Simulation summary

PtIn2Te5 (space group P63mc, no. 186) / r2SCAN+rVV10 / formation energy: -0.30 eV/atom